compound, symmetry, case, functional, remark, result
triclinic Lu₄Cu₄Mn₃FeSc₄O₂₀, "P1, triclinic", -, r2SCAN+U, -, maximum on-site magnetic moment 3.84 Bohr magnetons; μ0M 0.00 T; FM stabilisation energy against the most favourable competing order -109 meV per magnetic atom
monoclinic Cu₃BeFe₈O₁₆, "C2, monoclinic", -, r2SCAN+U, -, total magnetic moment per atom 0.00 Bohr magnetons per atom
TiWN3, P4/nmm, -, r2SCAN, -, formation energy -0.89 eV/atom
Th2NiC2, I4/mmm, "(110) surface, no spin", r2SCAN, -, surface formation energy 1.17 J/m^2
tetragonal VMnC, "P4/mmm, tetragonal", (1 1 0) facet, r2SCAN, -, vacuum work function 4.32 eV
triclinic La₂CeTh₄O₁₃, "P1, triclinic", -, HSE06, -, calculated minimum direct energy gap 3.94 eV
orthorhombic ScAlMo₂Sb₂O₁₂, "Cmmm, orthorhombic", -, r2SCAN+rVV10, -, atomic volume 10.9 Å3/atom
orthorhombic Hf₅Ti₂B₂, "Pmma, orthorhombic", -, r2SCAN, -, total magnetic moment per atom 0.00 Bohr magnetons per atom
NiTeO4, P21/c, start: HSE06, DFT (HSE06), -, energy gap Eg of the HSE06 starting point for one-shot GW 2.67 eV
SmTc3B2, P6/mmm, -, r2SCAN, 4f moments left out, total magnetic moment per atom 0.00 Bohr magnetons per atom
monoclinic ZrTa₅C₂, "P2₁/m, monoclinic", -, r2SCAN, -, ρ 13.66 g cm⁻³; signed distance to the hull of all other phases (positive above) 47 meV/atom; cohesive energy (E_coh) 8.08 eV/atom; electronic DOS g(EF) 0.43 per eV per atom
simple cubic Bi, Pm-3m, no spin, r2SCAN+rVV10, -, formation energy 0.05 eV/atom